methylated amorphous SiO2 (a model of SiOCH), with 2.8 Si-CH3 and 1.4 OH per nm², full inhibitor layer of hexafluoroacetylacetone (enol) (bound by Hhfac + OH* → C5HO2F6* + H2O), 1.45 nm² cell, 0.7 molecules per nm²; r²SCAN+rVV10 (remark: another form might fill its gaps; one patch of a glass that a learned potential made; the slab may have a lower form; this layer may not form); fraction of the surface covered by the molecules' van der Waals spheres: 0.30; diameter of the widest opening: 7.9 Å; mean height of the molecules' top atoms above the surface: 3.3 Å